- trigonal Ce2SiI2 (space group P-3m1, #164): HSE06 calculated band gap 0.6 eV
- triclinic Sr13Mg2 (space group P-1, #2): r2SCAN calculated band gap 0.0 eV
- orthorhombic FePd5Cu2 (space group Fmm2, #42): HSE06 calculated band gap 0.0 eV
- TlGdSe2 (space group R-3m): HSE06 calculated band gap 1.8 eV
- monoclinic Cu(O2)F3 (space group P2/m, #10): r2SCAN+rVV10 calculated band gap 0.3 eV
- CaPd2F8 (space group C2/m): r2SCAN calculated band gap 1.4 eV
- tetragonal CsMnBi (space group P4/nmm, #129): HSE06 calculated band gap 1.3 eV
- Ba6Pd2P (space group Pnnm): r2SCAN calculated band gap 0.0 eV
- Mg2NiCuGe2 (space group Ibam): r2SCAN calculated band gap 0.0 eV
- orthorhombic Na4TlBr5 (space group Immm, #71): HSE06 calculated band gap 3.7 eV
- trigonal NaPuVBr6 (space group P-31c, #163): HSE06 calculated band gap 2.7 eV
- monoclinic Li2Pb2CuB4O10 (space group C2/c, #15): r2SCAN calculated band gap 2.0 eV
- monoclinic La6BiSb3As2 (space group C2/m, #12): r2SCAN+rVV10 calculated band gap 0.0 eV
- trigonal CsMgCrCl6 (space group P312, #149): HSE06 calculated band gap 4.2 eV
- K2SeO4 (space group Pnma): HSE06 calculated band gap 6.0 eV
- K5Pa3Se8 (space group R-3m): HSE06 calculated band gap 0.3 eV